Simulation summary

r2SCAN+rVV10 run on Al2GaMoTe6 in P1, no. 1 finished: V/N = 29.6 Å³/atom